Within r2SCAN+rVV10, trichloro(cyclopentadienyl)hafnium adsorbed on a full inhibitor layer of bis(dimethylamino)dimethylsilane (bound by SiMe2(NMe2)2 + H* → SiC4H12N* + C2H7N; 2.1 per nm²), less one molecule per cell, on amorphous SiO2 with 4.1 OH per nm² (1.45 nm² cell) (remark: one patch of a glass that a learned potential made; the reference layer relaxed to a lower form; the slab has a lower form) is found to have a shortest distance from the molecule's H to the surface's O of 2.30 Å, a height of the precursor's Hf above the undisturbed layer's top heavy atom of 0.2 Å and a net Bader charge of the adsorbed molecule of 0.01 e.
H2O adsorbed on a full inhibitor layer of HCOOH (bound by HCOOH + NH2* → CHO2* + NH3; 4.3 per nm²) on amorphous Si₃N₄ with 4.3 NH₂ and 4.3 NH per 100 Å² of surface (1.16 nm² cell) was studied in r2SCAN+rVV10 (remark: one patch of a glass that a learned potential made; the slab has a lower form), where its shortest distance from the molecule's H to the surface's O equals 1.88 Å and its net Bader charge of the adsorbed molecule equals 0.00 e.